Calculations on a neutral Sn-on-Rh antisite (Sn_Rh) in rhombohedral SnRh3Sr2 (R-3m) (24 atoms per supercell) with M06-SX yield a density of states within about 0.4 eV of the Fermi energy of 0.301 states/eV per atom.

With PBEsol, we obtain for orthorhombic Pt2ThSi2 (Fmmm) a density of states within about 0.4 eV of the Fermi energy of 0.544 states/eV per atom, a G_H of 55.95 GPa, a Young's modulus (Voigt–Reuss–Hill average) of 151.8 GPa, a Poisson's ratio ν_H in the Hill approximation of 0.357, a longitudinal wave speed c_L in a polycrystal of 4.427 km s⁻¹ and a v_t (polycrystal) of 2.090 km s⁻¹.

Calculations on hexagonal Sn3Ti5 (P63/mcm) with rSCAN yield a density of states within about 0.4 eV of the Fermi energy of 0.852 states/eV per atom.

With r²SCAN+D3(BJ), we obtain for I substituting for S (I_S) in rhombohedral Zr2PS2 (R-3m) (1 of 14 replaced) a density of states within about 0.4 eV of the Fermi energy of 0.322 states/eV per atom.

Calculations on Ta substituting for Zr (Ta_Zr) (next to 6 Hf and 6 Zr) in hexagonal Zr2Hf (P-62m) (1 of 24 replaced) with HSE06 yield a density of states within about 0.4 eV of the Fermi energy of 0.721 states/eV per atom.

Calculations on a neutral In-on-Te antisite (site 1 of 3) in In3Ga2Te5 (C2/m) (30-atom cell) with HSE06 yield a density of states within about 0.4 eV of the Fermi energy of 0.302 states/eV per atom.

Calculations on Nb substituting for Zr (Nb_Zr) in hexagonal Cu2Au3Zr3 (P-62m) (1 of 9 replaced) with SG4 yield a density of states within about 0.4 eV of the Fermi energy of 0.871 states/eV per atom.

Calculations on In substituting for Sn (In_Sn) in trigonal SnNbS2Se2 (P-3m1) (1 of 4 replaced) with r2SCAN yield a density of states within about 0.4 eV of the Fermi energy of 0.370 states/eV per atom.

Calculations on cubic ZrHf3O (Pm-3m) with HSE12s yield a density of states within about 0.4 eV of the Fermi energy of 0.567 states/eV per atom.

With r2SCAN, we obtain for a neutral Ca interstitial in CaLaAl2Si2 (P-3m1) (24-atom cell) a density of states within about 0.4 eV of the Fermi energy of 0.369 states/eV per atom.

Calculations on orthorhombic GaSrSb (Pnma) with vdW-DF2 yield a density of states within about 0.4 eV of the Fermi energy of 0.160 states/eV per atom.

Calculations on LaIrCoSi2 (I-4m2) with r2SCAN yield a density of states within about 0.4 eV of the Fermi energy of 0.488 states/eV per atom.

With HSE06, we obtain for Zr substituting for Ca (Zr_Ca) in orthorhombic NiRh4Ca2B4 (Fmmm) (1 of 8 replaced) a density of states within about 0.4 eV of the Fermi energy of 0.166 states/eV per atom.

With PBEsol, we obtain for the neutral Hg vacancy (V_Hg) in tetragonal Hg2Rh (P4/mmm) (24 atoms per supercell) a density of states within about 0.4 eV of the Fermi energy of 0.502 states/eV per atom.

Calculations on C substituting for N in Np2NSb (R-3m) (14.3% C) with LDA (remark: doubtful: it relaxed to a cell whose proportions differ from the given one's by over 8%) yield a density of states within about 0.4 eV of the Fermi energy of 2.339 states/eV per atom, a spin polarisation near the Fermi level of 56.25 %, a total spin moment per cell of 39.25 μ_B and a largest local magnetic moment (spin contribution) of 2.292 μ_B.

With MS-PBEl, we obtain for Zn substituting for Au (Zn_Au) (next to 4 Au, 6 Pd and 2 Sc) in monoclinic Au5Pd5Sc2 (C2/m) (1 of 15 replaced) a density of states within about 0.4 eV of the Fermi energy of 0.316 states/eV per atom.

Calculations on neutral H at an interstitial site (H_i) in monoclinic Ir2Fe (P21/m) (24 atoms per supercell) with vdW-DF-cx yield a density of states within about 0.4 eV of the Fermi energy of 1.038 states/eV per atom, a spin polarisation near the Fermi level of 0.45 %, a total spin moment per cell of 0.118 μ_B and a largest local magnetic moment (spin contribution) of 2.241 μ_B.

With optB88-vdW, we obtain for cubic BiAuCa a density of states within about 0.4 eV of the Fermi energy of 0.148 states/eV per atom.

With LDA, we obtain for Nb substituting for Ag in hcp Ag (P63/mmc) (4.17% Nb) a density of states within about 0.4 eV of the Fermi energy of 0.385 states/eV per atom.

Calculations on Li substituting for Zn (Li_Zn) in tetragonal ZnCu3 (I4/mmm) (1 of 9 replaced) with HSEsol yield a density of states within about 0.4 eV of the Fermi energy of 0.223 states/eV per atom.

With PBEsol, we obtain for monoclinic Al6Pd5 (C2/m) a density of states within about 0.4 eV of the Fermi energy of 0.320 states/eV per atom.

Calculations on CaY3Pt8 (P3m1) with r²SCAN+rVV10+SOC yield a density of states within about 0.4 eV of the Fermi energy of 0.588 states/eV per atom.

Calculations on Ge substituting for Ga (Ge_Ga) (12-fold site) in tetragonal Ga5IrHf (P4/mmm) (x_Ge = 20%) with WC yield a density of states within about 0.4 eV of the Fermi energy of 0.352 states/eV per atom.

Calculations on orthorhombic TiNbZrGe2 (Cmmm) with WC yield a density of states within about 0.4 eV of the Fermi energy of 0.656 states/eV per atom.

Calculations on rhombohedral SnRh2RuSc4 (R-3m) with r²SCAN+SOC yield a density of states within about 0.4 eV of the Fermi energy of 0.459 states/eV per atom.

Calculations on a neutral Ca-on-Ir antisite (Ca_Ir) in tetragonal Ir2Nb2Ca (I4/mmm) (25 atoms per supercell) with HISS yield a density of states within about 0.4 eV of the Fermi energy of 0.525 states/eV per atom.

With HSE06+D3(BJ), we obtain for orthorhombic MoNbS2Se2 (Imm2) a density of states within about 0.4 eV of the Fermi energy of 0.247 states/eV per atom.

Calculations on Fe substituting for Pd (8-fold site) in CoPd3Se6 (R-3) (1 in 12) with PBEsol yield a density of states within about 0.4 eV of the Fermi energy of 0.585 states/eV per atom, a spin polarisation near the Fermi level of -4.70 %, a total spin moment per cell of 1.915 μ_B and a largest local magnetic moment (spin contribution) of 1.857 μ_B.

Calculations on rhombohedral Cr2Ti2CN3 (R-3m) with r²SCAN+rVV10 yield a density of states within about 0.4 eV of the Fermi energy of 0.490 states/eV per atom, a spin polarisation near the Fermi level of 39.27 % and a largest local magnetic moment (spin contribution) of 2.344 μ_B.

With r2SCAN, we obtain for a neutral Mn-on-Zr antisite in Hf3Zr3MnSn2 (P31m) (27-atom cell) a density of states within about 0.4 eV of the Fermi energy of 0.812 states/eV per atom, a spin polarisation near the Fermi level of 2.56 %, a total spin moment per cell of 8.21 μ_B and a largest local magnetic moment (spin contribution) of 3.993 μ_B.

Calculations on a neutral Zr vacancy in Zr2IrCo (R-3m) (32-atom cell) with PBEsol yield a density of states within about 0.4 eV of the Fermi energy of 0.770 states/eV per atom, a spin polarisation near the Fermi level of -0.17 %, a total spin moment per cell of 0.317 μ_B and a largest local magnetic moment (spin contribution) of 1.034 μ_B.

With r2SCAN, we obtain for a neutral Ni-on-Cu antisite (Ni_Cu) (site 2 of 4) in orthorhombic Cu9NiPt2 (Cmmm) (24 atoms per supercell) a density of states within about 0.4 eV of the Fermi energy of 0.645 states/eV per atom.